Simulation summary

With r2SCAN molecular dynamics, we obtain for the recoil ejection of F from the surface of initially clean Si(100)-p(2×2) (asymmetric dimers) with 3.4 F/nm² added (6.846 eV primary knock-on atom F in the topmost position, 1 F–Si bond to the slab, directed along the normal toward vacuum, 1.18 nm² cell, 0 K, one simulation) a displacement of F along the outward surface normal after 6.76 fs of 0.53 Å, a displacement of F along the outward surface normal after 14.9 fs of 1.06 Å, a displacement of F along the outward surface normal after 25.24 fs of 1.59 Å, a displacement of F along the outward surface normal after 36.06 fs of 2.02 Å and a displacement of F along the outward surface normal after 51.62 fs of 2.54 Å.

With r2SCAN molecular dynamics, we obtain for the recoil ejection of F from the surface of initially bare α-quartz SiO2(0001), closed by siloxane bridges, then modified (added HF: 0.7 per nm²) (8.162 eV primary knock-on atom F in the topmost position, 1 F–Si bond to the slab, directed along the normal toward vacuum, 1.44 nm² cell, 0 K, one simulation) a displacement of F along the outward surface normal after 6.22 fs of 0.53 Å, a displacement of F along the outward surface normal after 13.91 fs of 1.06 Å, a displacement of F along the outward surface normal after 22.9 fs of 1.53 Å, a displacement of F along the outward surface normal after 34.9 fs of 2.01 Å and a displacement of F along the outward surface normal after 51.4 fs of 2.53 Å.

Calculations on the recoil ejection of F from the surface of Si0.5Ge0.5(100)-(2×1), with one H on each dimer atom, then modified (added HF: 4.9 per nm²) (kick along the outward normal to the F atom, which has 1 F-Si bond to the surface and is outermost, 1.22 nm² cell at 0 K, one trajectory after a recoil of 7.923 eV) with r2SCAN molecular dynamics yield a displacement of F along the outward surface normal after 6.27 fs of 0.53 Å, a displacement of F along the outward surface normal after 13.78 fs of 1.06 Å, a displacement of F along the outward surface normal after 22.68 fs of 1.56 Å, a displacement of F along the outward surface normal after 33.18 fs of 2.03 Å, a displacement of F along the outward surface normal after 46.68 fs of 2.52 Å and a displacement of F along the outward surface normal after 63.18 fs of 3.04 Å.

With r2SCAN molecular dynamics, we obtain for the recoil ejection of F from the surface of initially bare TiN(100), then modified (N replaced by 3 F: 5.6 per nm²) (8.328 eV F recoil perpendicular to and away from the surface, site 0.02 Å below the outermost atom, 1 F–Ti surface bond, cell area 0.71 nm², 0 K, one run) (remark: the fragment may still share charge with the slab where its flight was stopped) a displacement of F along the outward surface normal after 5.93 fs of 0.54 Å, a displacement of F along the outward surface normal after 12.25 fs of 1.07 Å, a displacement of F along the outward surface normal after 18 fs of 1.51 Å, a displacement of F along the outward surface normal after 25.59 fs of 2.02 Å, a displacement of F along the outward surface normal after 33.98 fs of 2.51 Å and a displacement of F along the outward surface normal after 44.7 fs of 3.07 Å.

Calculations on the recoil ejection of F from the surface of clean Cu(111) + 4.6 F/nm² (one trajectory with 4.279 eV imparted along the outward normal to the topmost atom, F, held to the surface by 3 F-Cu bonds, 0.66 nm² surface cell at 0 K) with r2SCAN molecular dynamics (remark: the fragment may still share charge with the slab where its flight was stopped) yield a displacement of F along the outward surface normal after 8.35 fs of 0.53 Å, a displacement of F along the outward surface normal after 18.13 fs of 1.06 Å, a displacement of F along the outward surface normal after 28.1 fs of 1.50 Å and a displacement of F along the outward surface normal after 42.79 fs of 2.04 Å.

Calculations on the recoil ejection of F from the surface of fluorinated m-HfO2(-111) (18.3 F/nm²) (single trajectory, F bonded to 2 Hf atoms of the slab and 0.78 Å lower than the highest atom, given 8.674 eV of kinetic energy along the outward normal, 1.31 nm² supercell, T = 0 K) with r2SCAN molecular dynamics yield a displacement of F along the outward surface normal after 5.89 fs of 0.54 Å, a displacement of F along the outward surface normal after 12.54 fs of 1.07 Å, a displacement of F along the outward surface normal after 19.02 fs of 1.51 Å, a displacement of F along the outward surface normal after 28.17 fs of 2.04 Å, a displacement of F along the outward surface normal after 38.96 fs of 2.56 Å and a displacement of F along the outward surface normal after 51.13 fs of 3.08 Å.